First-principles data

According to r2SCAN, AuCu₂La [Cmcm] has a permittivity at 633 nm (ε1) of -6.1 and a permittivity at 633 nm (ε2) of 15.
At the r2SCAN level, SrPdAu4 [F-43m] shows a permittivity at 633 nm (ε1) of -10 and a permittivity at 633 nm (ε2) of 13.
At the r2SCAN level, Zr2AuAl [I4/mmm] shows a permittivity at 633 nm (ε1) of -0.52 and a permittivity at 633 nm (ε2) of 12.
At the r2SCAN level, Al₄NiEuSi₂ [P4/mmm] shows a permittivity at 633 nm (ε1) of 9.3 and a permittivity at 633 nm (ε2) of 22.
At the r2SCAN level, Al₄Pd₂Rh [Cmmm] shows a permittivity at 633 nm (ε1) of -6.2 and a permittivity at 633 nm (ε2) of 12.
At the r2SCAN level, Rh₃Ru [P4/mmm] shows a permittivity at 633 nm (ε1) of -36 and a permittivity at 633 nm (ε2) of 37.
According to r2SCAN, NiCo₂Fe [P4/mmm] has a permittivity at 633 nm (ε1) of -8.4 and a permittivity at 633 nm (ε2) of 25.
According to r2SCAN, La3IrIn3Si2 [P-62m] has a permittivity at 633 nm (ε1) of 5.8 and a permittivity at 633 nm (ε2) of 25.
At the r2SCAN level, RhYBC [P4/nmm] shows a permittivity at 633 nm (ε1) of -0.96 and a permittivity at 633 nm (ε2) of 13.
According to r²SCAN+rVV10, NiLa₂Sb₄ [P4̄m2] has a permittivity at 633 nm (ε1) of -0.51 and a permittivity at 633 nm (ε2) of 7.9.
According to r2SCAN, Ga₃AuMg₃Ge₂ [P6̄2m] has a permittivity at 633 nm (ε1) of 6.3 and a permittivity at 633 nm (ε2) of 43.
At the r2SCAN level, AlRh₂La₂ [Cmce] shows a permittivity at 633 nm (ε1) of 1.5 and a permittivity at 633 nm (ε2) of 20.